{"formula": "intermediate in the aqueous cleavage of the Hf-O bond of Hf(OH)3-OZr(OH)3 (a cluster model of doped or mixed HfO2) by HF", "case": "3 further explicit waters, etchant at 1 mol/L, a path on which the metal first binds the new group; at this point: with the bond whole and a new group other than water on the metal", "xc": "B3LYP-D4/C-PCM", "Hf–O(leaving group) distance [Å]": 2.189, "length of the new Hf-F bond [Å]": 2.026, "angle subtended at the central atom by the added group and the leaving group [deg]": 85}
{"formula": "gas-phase reaction Hf(N(CH3)2)3Cp + HOSiH2OSiH2OH → Hf(OSiH2OSiH2OH)(N(CH3)2)3 + CpH", "case": "second reactant: a molecular model of a pair of neighbouring silanols; surface modeled: silica", "xc": "ωB97X-D3(BJ)", "remark": "the new group bends back onto the metal, which a surface may not allow; a species has a lower, rearranged form", "r_Hf–O (new bond in product 1) [Å]": 2.00, "MBO of the newly formed Hf–O bond in product 1": 0.89, "r_H–O (new bond in product 1) [Å]": 1.02, "MBO of the newly formed H–O bond in product 1": 0.76, "Hirshfeld charge q(Hf) in the first product [e]": 0.74}